Formula & Symmetry & Case & Theory & Remark & EA [eV] & experimental value \\
\hline
Al₄PAs₂Sb & R3m, rhombohedral & (11-20)-oriented surface, 8.1 Å film & PBEsol & - & 4.35 & - \\
WMoO₆ & Pm, monoclinic & 2D sheet, 2 layers & HSE06@PBE & doubtful & 6.54 & - \\
β-manganese pyrovanadate & C2/m, monoclinic & (010)-oriented surface, 4.3 Å film & LDA & - & 4.59 & Mn2V2O7 (phase not stated): electron affinity 3.9 eV (intrinsically n-doped film, UPS and optical gap) \\
wurtzite AlN & P63mc & (11-20) surface, 4.7 Å film & PBE & - & 3.34 & AlN (P63mc): electron affinity 1.9 eV \\